Computed values

## orthorhombic HfZrTi6Si8 (space group Cmmm)
PET-OMat-S (machine-learned potential) results
enthalpy of formation: -0.5 eV per atom

## rhombohedral SbAs4P3 (space group R3m)
GGA-PBE results
remark: doubtful: it includes the strain energy of another functional's geometry
enthalpy of formation: 0.1 eV per atom

## monoclinic Al4In2P3As3 (space group Cm)
r²SCAN results
enthalpy of formation: -0.6 eV per atom

## monoclinic Cr3Fe4 (space group C2/m)
SevenNet-0 (machine-learned potential) results
enthalpy of formation: 0.0 eV per atom

## rhombohedral Co2O3 (space group R-3c)
GGA-PBE results
enthalpy of formation: -1.0 eV per atom

## rhombohedral BaSrF2I2 (space group R-3m)
GGA-PBEsol results
enthalpy of formation: -2.7 eV per atom

## trigonal ZrSiC2 (space group P3m1)
GGA-PBE results
remark: doubtful: it includes the strain energy of another functional's geometry
enthalpy of formation: -0.1 eV per atom

## LuLa (space group P-6m2)
GGA-PBEsol results
enthalpy of formation: 0.1 eV per atom

## monoclinic YInGa4Al2N8 (space group Cm)
MACE-MPA-0 (machine-learned potential) results
enthalpy of formation: -0.7 eV per atom

## tetragonal LiCaMg2 (space group P4/mmm)
PET-MAD-S 1.6 (machine-learned potential) results
enthalpy of formation: 0.0 eV per atom

## CuPt-ordered Ga2PAs (space group R3m)
GGA-PBEsol results
enthalpy of formation: -0.4 eV per atom

## hexagonal CuO (space group P63mc)
GGA-PBEsol results
remark: doubtful
enthalpy of formation: -0.5 eV per atom
expt.: CuO (C2/c): formation enthalpy -156.06 kJ/mol (298 K)

## gamma-GaSe (space group R3m), sheet, 1 layer
SevenNet-l3i5+D3(BJ) (machine-learned potential) results
enthalpy of formation: -0.5 eV per atom

## Cd2YBiO4Br2 (space group Pm)
r²SCAN results
remark: doubtful: it includes the strain energy of another functional's geometry
enthalpy of formation: -1.9 eV per atom

## tetragonal In2Te5 (space group I4/m)
PET-OMat-S (machine-learned potential) results
enthalpy of formation: -0.2 eV per atom
expt.: In2Te5 (phase not stated): formation enthalpy -175.3 kJ/mol (298.15 K)

## rhombohedral IrCoSi4 (space group R-3m)
GGA-PBE results
remark: doubtful: it includes the strain energy of another functional's geometry
enthalpy of formation: -0.4 eV per atom

## trigonal ordered Bi2Te0.5Se0.5 (space group P-3m1)
optB88-vdW results
remark: doubtful: it includes the strain energy of another functional's geometry
enthalpy of formation: -0.1 eV per atom

## trigonal Ti2HfCN2 (space group P-3m1)
WC results
remark: doubtful: it includes the strain energy of another functional's geometry
enthalpy of formation: -1.8 eV per atom

## VNbC2 (space group P-6)
PET-OMAD-S (machine-learned potential) results
enthalpy of formation: -0.1 eV per atom

## rhombohedral Sc2AlGaO6 (space group R3)
WC results
remark: doubtful: it includes the strain energy of another functional's geometry
enthalpy of formation: -3.2 eV per atom

## trigonal Hf4Zr3TiS16 (space group P-3m1)
PBE+D3(BJ) results
enthalpy of formation: -1.6 eV per atom

## monoclinic Sc4AlInN6 (space group C2/m)
GGA-PBEsol results
enthalpy of formation: -1.5 eV per atom

## monoclinic PdSeO3 (space group P21/m)
LAK results
remark: doubtful: it includes the strain energy of another functional's geometry
enthalpy of formation: -0.8 eV per atom

## ordered Al0.25Ga0.75Te, two-dimensional crystal
GGA-PBEsol results
enthalpy of formation: -0.2 eV per atom